Compound	Case	Functional	Remark	Desorption energy of the gaseous product [eV]	Desorption energy of the gaseous product (from its lowest adsorbed form found) [eV]
Ta(110) with 7.3×10¹⁴ cm⁻² F adsorbed on the terrace	etch step *TaF3 + *F → TaF4(g) (the Ta is an adatom, and takes F from the terrace), 1.23 nm² supercell	RPBE//r²SCAN+rVV10	not checked against measurements; the open-shell product is less sure	1.40	2.01